First-principles data

PET-MAD-S 1.6 (machine-learned potential) gives Bi5 Ga5 In1 P1 (space group P3m1, trigonal) a bulk elastic modulus of 43 GPa.
DD-RSH-CAM+SOC gives ordered LaBr2I0.5Cl0.5 (space group Amm2, orthorhombic) (pressurized to 4 GPa) a calculated direct band gap of 3.802 eV.
AM05 predicts that C2 Nb4 P1 Si1 (space group P-6m2, hexagonal) has an electronic density of states near the Fermi level (within about 0.2 eV) of 0.370 states/eV per atom.
PBEsol+SOC gives the sodium zirconium arsenide Na2ZrAs2 (space group P-3m1, trigonal) an electronic density of states near the Fermi level (within about 0.2 eV) of 0.144 states/eV per atom.
r2SCAN gives cesium tellurate (Cs2TeO4) (space group I4/mmm, tetragonal) a min. optical phonon freq. at Γ (imag. as negative) of 79.01 1/cm, an orientation-averaged phonon thermal conductivity at room temperature of 3.278 W/mK, a 300 K lattice thermal conductivity (LTC) transverse to the c axis of 4.510 W/mK, a lattice thermal conductivity in the c direction at room temperature of 0.815 W/mK and an average lattice thermal conductivity of the isotopically pure crystal at room temperature of 3.287 W/mK.
TM gives C3 Si2 Ti1 (space group P3m1, trigonal) a cell volume per atom of 11.2 Å³ per atom.
GW (G0W0 from HSE06) predicts that the beryllium cadmium zinc selenide Be3CdZn2Se6 (space group P3m1, trigonal) has a calculated direct band gap of 2.811 eV.
r2SCAN gives Sc2IrCu intermetallic (space group Fm-3m, cubic) (+0.8% equibiaxial strain in (110)) a cell volume per atom of 16.9 Å³ per atom.
HSE06 predicts that ordered Hg0.5Cd0.5S (space group Cm, monoclinic) has a calculated band gap of 1.19 eV.
LDA gives Mo2Ag2Cu intermetallic (space group I4mm, tetragonal) a calculated band gap of 0.00 eV.
MACE-MPA-0 (machine-learned potential) predicts that In1 O6 Sn1 Sr1 Y1 (space group R3, rhombohedral) (remark: without LO-TO splitting) has a highest Γ-point phonon frequency of 587 1/cm.
r2SCAN predicts that the lanthanum osmium boride LaOs2B2 (space group Fddd, orthorhombic) has an electronic density of states near the Fermi level (within about 0.2 eV) of 0.352 states/eV per atom.